Relaxed structures from a DFT study of Mo((CH3)3CN)2Cl2 adsorbed on Mo(110) precovered with 14.3 Zn per nm²

They can include metastable forms and reference structures, such as a clean host or a free molecule. Learned potentials proposed many of the starting structures, and made any amorphous part.

A slab (C8Cl2H18Mo101N2Zn25), relaxed in rev-vdW-DF2 with the first 50 atoms held:
156
Lattice="13.6343 0 0 -4.5448 12.8545 0 0 0 30" pbc="T T F"
Mo 0 0 6
Mo 2.727 0 6
Mo 5.454 0 6
Mo 8.181 0 6
Mo 10.907 0 6
Mo -0.909 2.571 6
Mo 1.818 2.571 6
Mo 4.545 2.571 6
Mo 7.272 2.571 6
Mo 9.998 2.571 6
Mo -1.818 5.142 6
Mo 0.909 5.142 6
Mo 3.636 5.142 6
Mo 6.363 5.142 6
Mo 9.089 5.142 6
Mo -2.727 7.713 6
Mo 0 7.713 6
Mo 2.727 7.713 6
Mo 5.454 7.713 6
Mo 8.181 7.713 6
Mo -3.636 10.284 6
Mo -0.909 10.284 6
Mo 1.818 10.284 6
Mo 4.545 10.284 6
Mo 7.272 10.284 6
Mo 0.909 1.286 8.226
Mo 3.636 1.286 8.226
Mo 6.363 1.286 8.226
Mo 9.089 1.286 8.226
Mo 11.816 1.286 8.226
Mo 0 3.856 8.226
Mo 2.727 3.856 8.226
Mo 5.454 3.856 8.226
Mo 8.181 3.856 8.226
Mo 10.907 3.856 8.226
Mo -0.909 6.427 8.226
Mo 1.818 6.427 8.226
Mo 4.545 6.427 8.226
Mo 7.272 6.427 8.226
Mo 9.999 6.427 8.226
Mo -1.818 8.998 8.226
Mo 0.909 8.998 8.226
Mo 3.636 8.998 8.226
Mo 6.363 8.998 8.226
Mo 9.089 8.998 8.226
Mo -2.727 11.569 8.226
Mo 0 11.569 8.226
Mo 2.727 11.569 8.226
Mo 5.454 11.569 8.226
Mo 8.181 11.569 8.226
Mo -0.902 2.565 10.447
Mo 1.823 2.578 10.433
Mo 4.546 2.569 10.448
Mo 0.906 5.144 10.447
Mo 6.366 5.139 10.447
Mo 9.09 5.144 10.444
Mo 11.814 5.141 10.445
Mo 2.724 7.716 10.446
Mo 5.453 7.71 10.44
Mo 1.819 10.286 10.444
Mo 4.553 10.28 10.448
Mo 0.909 12.852 10.444
Mo 2.719 0.001 10.451
Mo 7.279 2.565 10.451
Mo 10.003 2.566 10.453
Mo 3.637 5.143 10.451
Mo -0.01 7.719 10.453
Mo 8.176 7.72 10.454
Mo 10.896 7.726 10.461
Mo -0.918 10.286 10.454
Mo 7.278 10.286 10.479
Mo 9.989 10.288 10.478
Mo 6.372 12.849 10.472
Mo 9.09 12.848 10.467
Mo 3.647 12.85 10.457
Mo 0.916 1.288 12.639
Mo 3.648 1.303 12.604
Mo 6.37 1.284 12.621
Mo 0.015 3.876 12.601
Mo 2.733 3.866 12.617
Mo 5.46 3.852 12.635
Mo 8.184 3.853 12.623
Mo 10.914 3.862 12.61
Mo -0.916 6.431 12.628
Mo 1.812 6.432 12.628
Mo 4.532 6.408 12.606
Mo 7.259 6.408 12.605
Mo 9.984 6.414 12.6
Mo 0.906 9.001 12.622
Mo 3.62 8.979 12.599
Mo 6.352 8.983 12.647
Mo 0.006 11.586 12.604
Mo 2.724 11.559 12.609
Mo 9.096 1.281 12.674
Mo 11.826 1.294 12.658
Mo -1.828 9.003 12.676
Mo 9.092 9.013 12.722
Mo -2.731 11.57 12.68
Mo 5.458 11.565 12.688
Mo 8.187 11.569 12.727
Zn 5.448 0.005 14.82
Zn 10.935 0.027 14.843
Zn 2.782 0.057 14.792
Zn -0.886 2.641 14.777
Zn 1.841 2.602 14.805
Zn 4.55 2.567 14.825
Zn 7.269 2.567 14.813
Zn 9.992 2.652 14.796
Zn -1.807 5.128 14.826
Zn 0.915 5.141 14.819
Zn 3.645 5.142 14.818
Zn 6.385 5.125 14.826
Zn 9.104 5.135 14.83
Zn 5.414 7.647 14.79
Zn 8.164 7.602 14.794
Zn 10.894 7.62 14.769
Zn 0.029 7.697 14.796
Zn 2.722 7.715 14.822
Zn 4.456 10.231 14.778
Zn 7.209 10.183 14.833
Zn -0.826 10.31 14.764
Zn 1.816 10.289 14.826
Zn 3.559 12.831 14.793
Zn 0.103 0.155 14.889
Zn -3.571 10.273 15.005
H -1.926 8.404 16.976
Cl 10.66 0.231 17.134
N -3.685 10.563 17.135
Mo 8.59 11.79 17.108
Cl 6.916 9.938 17.231
H -0.889 10.688 17.195
H 0.127 2.752 17.657
H 10.215 7.991 17.877
C -2.477 8.558 17.919
C -1.44 10.847 18.137
C -2.748 10.048 18.156
H -1.638 11.923 18.236
N 13.522 0.153 18.279
H 12.121 2.437 18.289
H 2.133 1.554 18.646
C -0.454 2.53 18.565
H -1.854 8.145 18.727
H -0.783 10.524 18.96
C 0.055 1.235 19.222
H -0.337 3.373 19.264
C -3.414 10.184 19.54
C 1.548 1.378 19.561
H 9.259 9.651 19.557
H -3.595 11.237 19.785
H 1.931 0.475 20.056
H 11.802 0.795 20.215
H 1.696 2.232 20.238
H -2.755 9.749 20.307
C 12.863 0.91 20.478
H 8.666 12.833 20.945
H 12.961 1.726 21.209

A slab (C8Cl2H18Mo101N2Zn25), relaxed in rev-vdW-DF2 with the first 50 atoms held:
156
Lattice="13.6343 0 0 -4.5448 12.8545 0 0 0 30" pbc="T T F"
Mo 0 0 6
Mo 2.727 0 6
Mo 5.454 0 6
Mo 8.181 0 6
Mo 10.907 0 6
Mo -0.909 2.571 6
Mo 1.818 2.571 6
Mo 4.545 2.571 6
Mo 7.272 2.571 6
Mo 9.998 2.571 6
Mo -1.818 5.142 6
Mo 0.909 5.142 6
Mo 3.636 5.142 6
Mo 6.363 5.142 6
Mo 9.089 5.142 6
Mo -2.727 7.713 6
Mo 0 7.713 6
Mo 2.727 7.713 6
Mo 5.454 7.713 6
Mo 8.181 7.713 6
Mo -3.636 10.284 6
Mo -0.909 10.284 6
Mo 1.818 10.284 6
Mo 4.545 10.284 6
Mo 7.272 10.284 6
Mo 0.909 1.286 8.226
Mo 3.636 1.286 8.226
Mo 6.363 1.286 8.226
Mo 9.089 1.286 8.226
Mo 11.816 1.286 8.226
Mo 0 3.856 8.226
Mo 2.727 3.856 8.226
Mo 5.454 3.856 8.226
Mo 8.181 3.856 8.226
Mo 10.907 3.856 8.226
Mo -0.909 6.427 8.226
Mo 1.818 6.427 8.226
Mo 4.545 6.427 8.226
Mo 7.272 6.427 8.226
Mo 9.999 6.427 8.226
Mo -1.818 8.998 8.226
Mo 0.909 8.998 8.226
Mo 3.636 8.998 8.226
Mo 6.363 8.998 8.226
Mo 9.089 8.998 8.226
Mo -2.727 11.569 8.226
Mo 0 11.569 8.226
Mo 2.727 11.569 8.226
Mo 5.454 11.569 8.226
Mo 8.181 11.569 8.226
Mo -0.002 0.001 10.449
Mo 8.181 0.003 10.445
Mo 1.817 2.571 10.449
Mo 4.545 2.571 10.449
Mo 0.911 5.143 10.445
Mo -0.001 7.71 10.445
Mo 10.901 7.716 10.447
Mo -3.633 10.288 10.439
Mo -0.908 10.283 10.449
Mo 7.277 10.278 10.447
Mo 0.91 12.853 10.449
Mo 6.361 12.853 10.445
Mo 2.728 0.002 10.451
Mo 7.265 2.577 10.452
Mo 9.993 2.579 10.456
Mo 12.719 2.574 10.451
Mo 3.644 5.137 10.452
Mo 6.365 5.145 10.475
Mo 9.082 5.147 10.47
Mo 11.811 5.143 10.453
Mo 2.736 7.71 10.456
Mo 5.461 7.707 10.47
Mo 8.177 7.707 10.468
Mo 1.823 10.278 10.451
Mo 4.547 10.279 10.453
Mo 0.902 1.288 12.63
Mo 3.629 1.275 12.621
Mo 6.353 1.274 12.613
Mo 9.082 1.275 12.605
Mo 11.812 1.287 12.626
Mo 2.719 3.843 12.613
Mo -0.002 3.856 12.622
Mo -0.903 6.437 12.612
Mo 1.811 6.417 12.605
Mo -1.81 9.014 12.606
Mo 0.912 8.995 12.626
Mo 9.088 8.996 12.643
Mo -2.723 11.575 12.623
Mo 0.004 11.563 12.629
Mo 2.728 11.567 12.622
Mo 5.462 11.578 12.612
Mo 8.193 11.581 12.606
Mo 5.461 3.866 12.677
Mo 8.178 3.866 12.672
Mo 10.908 3.859 12.67
Mo 4.554 6.428 12.672
Mo 7.266 6.42 12.717
Mo 10 6.436 12.661
Mo 3.638 8.999 12.67
Mo 6.371 9.002 12.661
Zn -0.001 0 14.82
Zn 2.726 0 14.822
Zn 8.183 0.006 14.826
Zn 4.519 2.536 14.779
Zn 7.299 2.495 14.774
Zn 10.023 2.478 14.797
Zn -0.905 2.566 14.817
Zn 1.799 2.573 14.815
Zn 0.914 5.147 14.827
Zn 3.557 5.14 14.775
Zn 9.108 5.117 14.817
Zn -1.722 5.16 14.783
Zn -0.023 7.713 14.827
Zn 2.632 7.704 14.797
Zn 5.424 7.722 14.816
Zn -2.696 7.775 14.787
Zn -3.621 10.306 14.824
Zn -0.909 10.284 14.82
Zn 1.812 10.285 14.816
Zn 7.32 10.333 14.788
Zn 4.529 10.38 14.784
Zn 0.916 12.836 14.815
Zn 6.37 12.833 14.827
Zn 8.243 7.802 14.903
Zn 6.253 4.984 15.055
H 6.001 2.471 17.168
H 3.95 3.959 17.187
Cl 9.57 5.411 17.165
Cl 5.542 8.247 17.169
N 6.409 5.203 17.257
Mo 7.462 6.7 17.276
C 6.327 2.907 18.125
C 4.274 4.39 18.146
H 7.426 2.887 18.16
H 3.91 5.427 18.203
C 5.803 4.341 18.287
H 9.136 9.771 18.464
H 10.386 8.518 18.681
N 7.949 7.364 18.812
H 5.935 2.271 18.933
H 3.804 3.805 18.953
C 9.613 9.105 19.198
C 6.182 4.842 19.691
H 7.271 4.823 19.832
C 8.566 8.173 19.833
H 6.955 9.644 19.766
H 5.829 5.87 19.851
H 10.098 9.72 19.972
H 5.717 4.188 20.443
H 9.99 6.605 20.355
C 7.449 8.994 20.502
C 9.231 7.227 20.85
H 6.693 8.332 20.948
H 8.483 6.57 21.315
H 7.881 9.623 21.294
H 9.722 7.816 21.639

A slab (C8Cl2H18Mo101N2Zn25), relaxed in rev-vdW-DF2 with the first 50 atoms held:
156
Lattice="13.6343 0 0 -4.5448 12.8545 0 0 0 30" pbc="T T F"
Mo 0 0 6
Mo 2.727 0 6
Mo 5.454 0 6
Mo 8.181 0 6
Mo 10.907 0 6
Mo -0.909 2.571 6
Mo 1.818 2.571 6
Mo 4.545 2.571 6
Mo 7.272 2.571 6
Mo 9.998 2.571 6
Mo -1.818 5.142 6
Mo 0.909 5.142 6
Mo 3.636 5.142 6
Mo 6.363 5.142 6
Mo 9.089 5.142 6
Mo -2.727 7.713 6
Mo 0 7.713 6
Mo 2.727 7.713 6
Mo 5.454 7.713 6
Mo 8.181 7.713 6
Mo -3.636 10.284 6
Mo -0.909 10.284 6
Mo 1.818 10.284 6
Mo 4.545 10.284 6
Mo 7.272 10.284 6
Mo 0.909 1.286 8.226
Mo 3.636 1.286 8.226
Mo 6.363 1.286 8.226
Mo 9.089 1.286 8.226
Mo 11.816 1.286 8.226
Mo 0 3.856 8.226
Mo 2.727 3.856 8.226
Mo 5.454 3.856 8.226
Mo 8.181 3.856 8.226
Mo 10.907 3.856 8.226
Mo -0.909 6.427 8.226
Mo 1.818 6.427 8.226
Mo 4.545 6.427 8.226
Mo 7.272 6.427 8.226
Mo 9.999 6.427 8.226
Mo -1.818 8.998 8.226
Mo 0.909 8.998 8.226
Mo 3.636 8.998 8.226
Mo 6.363 8.998 8.226
Mo 9.089 8.998 8.226
Mo -2.727 11.569 8.226
Mo 0 11.569 8.226
Mo 2.727 11.569 8.226
Mo 5.454 11.569 8.226
Mo 8.181 11.569 8.226
Mo 2.732 0.008 10.429
Mo 1.812 2.575 10.446
Mo 7.278 2.567 10.446
Mo 10.002 2.573 10.447
Mo 12.722 2.569 10.447
Mo 3.63 5.146 10.446
Mo 6.357 5.134 10.429
Mo 2.728 7.717 10.447
Mo 1.817 10.28 10.447
Mo 0.915 12.85 10.446
Mo 4.545 2.571 10.452
Mo 0.898 5.149 10.454
Mo 9.086 5.147 10.455
Mo 11.81 5.15 10.46
Mo -2.728 7.714 10.467
Mo -0.01 7.716 10.459
Mo 5.46 7.711 10.455
Mo 8.186 7.721 10.474
Mo -0.915 10.285 10.455
Mo 4.555 10.28 10.459
Mo 7.273 10.283 10.467
Mo 9.993 10.275 10.474
Mo -4.541 12.85 10.455
Mo 3.646 12.847 10.454
Mo 6.369 12.846 10.46
Mo 0.922 1.305 12.612
Mo 3.649 1.304 12.597
Mo 6.372 1.279 12.624
Mo 9.094 1.279 12.624
Mo 11.824 1.292 12.615
Mo 5.441 3.837 12.597
Mo 8.168 3.837 12.612
Mo -0.004 3.863 12.624
Mo 2.718 3.863 12.625
Mo 10.9 3.85 12.615
Mo 1.81 6.429 12.624
Mo 4.531 6.408 12.612
Mo 7.257 6.406 12.634
Mo 0.912 9.008 12.616
Mo 3.633 8.989 12.615
Mo -2.712 11.59 12.634
Mo 0.014 11.588 12.612
Mo 2.734 11.567 12.623
Mo -0.921 6.436 12.673
Mo 10 6.43 12.69
Mo -1.82 8.996 12.69
Mo 6.364 9 12.69
Mo 9.09 8.998 12.671
Mo 5.466 11.56 12.674
Mo 8.179 11.566 12.69
Zn 8.104 7.607 14.745
Zn -3.563 10.391 14.746
Zn 8.175 0.003 14.814
Zn -0.001 0.105 14.786
Zn 2.776 0.072 14.782
Zn 10.898 0.066 14.794
Zn 7.282 2.548 14.824
Zn -0.916 2.589 14.826
Zn 1.804 2.596 14.824
Zn 4.543 2.572 14.809
Zn 10.002 2.555 14.826
Zn 9.088 5.039 14.786
Zn 0.912 5.141 14.815
Zn 3.609 5.146 14.824
Zn 6.311 5.072 14.782
Zn 11.824 5.078 14.794
Zn 0.062 7.727 14.796
Zn 2.706 7.714 14.826
Zn 5.354 7.678 14.785
Zn -0.813 10.319 14.785
Zn 1.834 10.286 14.826
Zn 4.478 10.271 14.795
Zn 0.933 12.853 14.824
Zn -2.684 7.685 15.038
Zn 7.224 10.314 15.036
Mo 9.086 8.999 16.71
N 10.57 7.952 17.114
N 7.602 10.044 17.111
Cl 7.636 6.939 17.157
Cl -3.1 11.058 17.159
H -1.728 5.526 17.27
H -0.321 7.611 17.297
H 4.858 10.384 17.292
H 6.263 12.47 17.266
H 10.338 5.474 18.128
H 7.83 12.524 18.124
C 11.362 5.875 18.166
C -2.29 7.41 18.222
C -0.857 7.963 18.196
H 5.403 8.933 18.182
H -0.865 9.063 18.186
C 5.394 10.033 18.192
C 6.826 10.587 18.218
C 6.807 12.122 18.161
H -1.756 5.461 19.046
H 6.29 12.536 19.041
H -0.292 7.615 19.075
H 4.827 10.38 19.07
C 10.658 7.855 19.53
C 7.512 10.143 19.527
H 9.628 7.469 19.569
H -3.001 8.953 19.591
H 7.538 9.046 19.588
H 8.541 10.53 19.566
H -2.426 7.468 20.401
H 6.96 10.529 20.398

A slab (C8Cl2H18Mo101N2Zn25), relaxed in rev-vdW-DF2 with the first 50 atoms held:
156
Lattice="13.6343 0 0 -4.5448 12.8545 0 0 0 30" pbc="T T F"
Mo 0 0 6
Mo 2.727 0 6
Mo 5.454 0 6
Mo 8.181 0 6
Mo 10.907 0 6
Mo -0.909 2.571 6
Mo 1.818 2.571 6
Mo 4.545 2.571 6
Mo 7.272 2.571 6
Mo 9.998 2.571 6
Mo -1.818 5.142 6
Mo 0.909 5.142 6
Mo 3.636 5.142 6
Mo 6.363 5.142 6
Mo 9.089 5.142 6
Mo -2.727 7.713 6
Mo 0 7.713 6
Mo 2.727 7.713 6
Mo 5.454 7.713 6
Mo 8.181 7.713 6
Mo -3.636 10.284 6
Mo -0.909 10.284 6
Mo 1.818 10.284 6
Mo 4.545 10.284 6
Mo 7.272 10.284 6
Mo 0.909 1.286 8.226
Mo 3.636 1.286 8.226
Mo 6.363 1.286 8.226
Mo 9.089 1.286 8.226
Mo 11.816 1.286 8.226
Mo 0 3.856 8.226
Mo 2.727 3.856 8.226
Mo 5.454 3.856 8.226
Mo 8.181 3.856 8.226
Mo 10.907 3.856 8.226
Mo -0.909 6.427 8.226
Mo 1.818 6.427 8.226
Mo 4.545 6.427 8.226
Mo 7.272 6.427 8.226
Mo 9.999 6.427 8.226
Mo -1.818 8.998 8.226
Mo 0.909 8.998 8.226
Mo 3.636 8.998 8.226
Mo 6.363 8.998 8.226
Mo 9.089 8.998 8.226
Mo -2.727 11.569 8.226
Mo 0 11.569 8.226
Mo 2.727 11.569 8.226
Mo 5.454 11.569 8.226
Mo 8.181 11.569 8.226
Mo 2.725 0 10.449
Mo 5.454 0 10.449
Mo 1.82 2.572 10.445
Mo 0.908 5.139 10.445
Mo 11.81 5.145 10.447
Mo -2.723 7.718 10.438
Mo 0.001 7.712 10.449
Mo 8.186 7.707 10.447
Mo -3.637 10.284 10.449
Mo 1.818 10.282 10.449
Mo 4.545 10.286 10.445
Mo 7.27 10.282 10.445
Mo 8.173 0.006 10.452
Mo 10.902 0.008 10.456
Mo 13.627 0.004 10.451
Mo 4.553 2.566 10.452
Mo 7.274 2.574 10.476
Mo 9.99 2.576 10.471
Mo 12.72 2.572 10.453
Mo 3.645 5.139 10.456
Mo 6.37 5.136 10.471
Mo 9.085 5.136 10.468
Mo 2.732 7.707 10.451
Mo 5.456 7.708 10.453
Mo -0.908 10.285 10.451
Mo 0.906 1.285 12.622
Mo 3.628 1.272 12.612
Mo 2.72 3.845 12.606
Mo 0.005 3.866 12.612
Mo -0.901 6.443 12.606
Mo 1.821 6.424 12.626
Mo 9.998 6.427 12.642
Mo -1.814 9.004 12.623
Mo 0.913 8.992 12.63
Mo 3.636 8.996 12.622
Mo 6.37 9.007 12.612
Mo 9.102 9.011 12.606
Mo -2.734 11.571 12.63
Mo -0.007 11.559 12.622
Mo 2.717 11.557 12.613
Mo 5.446 11.559 12.605
Mo 8.176 11.571 12.626
Mo 6.37 1.296 12.678
Mo 9.087 1.294 12.671
Mo 11.816 1.288 12.671
Mo 8.175 3.849 12.719
Mo 5.463 3.857 12.673
Mo 10.909 3.866 12.661
Mo 4.547 6.428 12.67
Mo 7.281 6.432 12.661
Zn 2.707 0.002 14.816
Zn 10.011 2.548 14.815
Zn -0.817 2.59 14.784
Zn 1.821 2.576 14.826
Zn 4.462 2.569 14.775
Zn 0.886 5.143 14.827
Zn 3.541 5.134 14.797
Zn -1.786 5.204 14.79
Zn 6.333 5.151 14.816
Zn -2.711 7.734 14.825
Zn 0 7.713 14.82
Zn 2.721 7.715 14.817
Zn 5.439 7.809 14.784
Zn 8.229 7.763 14.787
Zn -3.636 10.284 14.82
Zn -0.91 10.284 14.822
Zn 1.825 10.266 14.814
Zn 4.547 10.291 14.827
Zn 7.279 10.262 14.827
Zn -4.541 12.85 14.816
Zn 0.881 12.822 14.78
Zn 3.661 12.78 14.775
Zn 6.386 12.761 14.795
Zn 9.161 5.234 14.901
Zn 7.153 2.414 15.059
H 4.796 1.512 17.204
Cl 10.472 2.794 17.162
Cl 6.465 5.678 17.159
H 2.231 12.786 17.171
N 7.312 2.644 17.256
Mo 8.391 4.125 17.264
H 8.228 0.281 18.15
C 7.13 0.352 18.124
C 5.148 1.929 18.161
H 4.834 2.981 18.22
C 6.675 1.81 18.289
H 9.464 7.434 18.492
H 11.377 5.816 18.677
N 8.893 4.828 18.778
H 2.171 12.591 18.938
H 4.66 1.367 18.972
C 9.098 7.13 19.483
H 8.005 7.245 19.501
C 7.089 2.297 19.687
C 11.025 5.506 19.672
H 8.179 2.239 19.814
H 6.776 3.338 19.847
H 11.317 4.459 19.834
C 9.498 5.672 19.777
H 9.536 7.793 20.244
H 6.61 1.663 20.448
H -2.119 6.13 20.434
C 9.003 5.247 21.169
H 7.911 5.347 21.238
H 9.272 4.201 21.372
H 9.46 5.882 21.943

A slab (C8Cl2H18Mo101N2Zn25), relaxed in rev-vdW-DF2 with the first 50 atoms held:
156
Lattice="13.6343 0 0 -4.5448 12.8545 0 0 0 30" pbc="T T F"
Mo 0 0 6
Mo 2.727 0 6
Mo 5.454 0 6
Mo 8.181 0 6
Mo 10.907 0 6
Mo -0.909 2.571 6
Mo 1.818 2.571 6
Mo 4.545 2.571 6
Mo 7.272 2.571 6
Mo 9.998 2.571 6
Mo -1.818 5.142 6
Mo 0.909 5.142 6
Mo 3.636 5.142 6
Mo 6.363 5.142 6
Mo 9.089 5.142 6
Mo -2.727 7.713 6
Mo 0 7.713 6
Mo 2.727 7.713 6
Mo 5.454 7.713 6
Mo 8.181 7.713 6
Mo -3.636 10.284 6
Mo -0.909 10.284 6
Mo 1.818 10.284 6
Mo 4.545 10.284 6
Mo 7.272 10.284 6
Mo 0.909 1.286 8.226
Mo 3.636 1.286 8.226
Mo 6.363 1.286 8.226
Mo 9.089 1.286 8.226
Mo 11.816 1.286 8.226
Mo 0 3.856 8.226
Mo 2.727 3.856 8.226
Mo 5.454 3.856 8.226
Mo 8.181 3.856 8.226
Mo 10.907 3.856 8.226
Mo -0.909 6.427 8.226
Mo 1.818 6.427 8.226
Mo 4.545 6.427 8.226
Mo 7.272 6.427 8.226
Mo 9.999 6.427 8.226
Mo -1.818 8.998 8.226
Mo 0.909 8.998 8.226
Mo 3.636 8.998 8.226
Mo 6.363 8.998 8.226
Mo 9.089 8.998 8.226
Mo -2.727 11.569 8.226
Mo 0 11.569 8.226
Mo 2.727 11.569 8.226
Mo 5.454 11.569 8.226
Mo 8.181 11.569 8.226
Mo -0.906 2.568 10.449
Mo 9.999 2.566 10.449
Mo -1.81 5.143 10.447
Mo 6.365 5.147 10.438
Mo 9.093 5.141 10.447
Mo -2.728 7.712 10.447
Mo 2.719 7.717 10.449
Mo 5.447 7.718 10.445
Mo 8.175 7.714 10.444
Mo 9.995 10.275 10.445
Mo 2.736 0 10.461
Mo 5.456 0.003 10.466
Mo 8.168 0.003 10.461
Mo 1.823 2.564 10.454
Mo 4.548 2.565 10.467
Mo 7.266 2.572 10.458
Mo 0.914 5.138 10.453
Mo 3.637 5.136 10.453
Mo 0.003 7.717 10.455
Mo -0.91 10.29 10.461
Mo 1.81 10.288 10.463
Mo 4.537 10.29 10.451
Mo 7.277 10.285 10.453
Mo -4.54 12.849 10.453
Mo 6.366 12.852 10.451
Mo 0.906 1.276 12.623
Mo 3.641 1.288 12.645
Mo 9.097 1.3 12.618
Mo 11.819 1.285 12.631
Mo 0.005 3.85 12.626
Mo 10.914 3.849 12.623
Mo 5.463 3.872 12.65
Mo 8.194 3.87 12.611
Mo -0.911 6.413 12.631
Mo 1.82 6.418 12.621
Mo 4.548 6.448 12.612
Mo 7.271 6.441 12.591
Mo 9.989 6.41 12.602
Mo -1.833 8.981 12.634
Mo 3.631 9.004 12.624
Mo 6.355 8.998 12.615
Mo 5.452 11.572 12.621
Mo 8.171 11.558 12.635
Mo 6.353 1.276 12.705
Mo 2.731 3.858 12.662
Mo 0.893 8.988 12.653
Mo 9.093 8.997 12.659
Mo -2.726 11.561 12.666
Mo -0.005 11.574 12.688
Mo 2.725 11.583 12.663
Zn 8.277 0.002 14.798
Zn 13.599 0.013 14.79
Zn 1.842 2.506 14.846
Zn 10.074 2.534 14.828
Zn -0.872 2.556 14.822
Zn 4.579 2.638 14.781
Zn 7.389 2.593 14.792
Zn -1.744 5.072 14.833
Zn 0.976 5.064 14.823
Zn 9.167 5.095 14.826
Zn 3.679 5.206 14.79
Zn 6.455 5.18 14.787
Zn 0.091 7.584 14.8
Zn 10.929 7.577 14.782
Zn 2.777 7.684 14.818
Zn 5.477 7.708 14.822
Zn 8.185 7.654 14.807
Zn -0.844 10.236 14.823
Zn 1.908 10.197 14.779
Zn 7.262 10.237 14.821
Zn 4.6 10.263 14.813
Zn 9.959 10.254 14.848
Zn -1.914 12.816 14.837
Zn 6.393 12.816 14.826
Zn 0.991 12.772 15.015
Cl -2.228 9.798 16.807
Mo 3.666 1.047 16.957
H 2.042 10.424 17.084
N 0.584 12.829 17.18
Cl 4.523 3.275 17.278
H 3.291 12.585 17.37
H 13.507 0.023 17.542
H 0.227 2.5 17.85
H 0.434 10.188 17.845
C 1.43 10.633 17.981
N 2.358 0.89 18.098
C 1.334 12.14 18.238
C 2.736 12.765 18.306
H 7.215 0.997 18.464
H -3.833 11.702 18.588
C -4.311 12.691 18.566
H 1.93 10.134 18.825
C 0.572 2.321 18.88
C 1.223 0.932 18.992
H 1.292 3.109 19.144
H 3.312 12.318 19.131
H 8.454 12.689 19.241
H -0.394 11.912 19.539
H -0.293 2.39 19.557
C 0.609 12.358 19.576
H 5.052 0.577 19.791
C 1.705 0.685 20.431
H 1.178 11.885 20.39
H -2.4 12.537 20.527
H 2.461 1.43 20.718
H 0.856 0.761 21.126
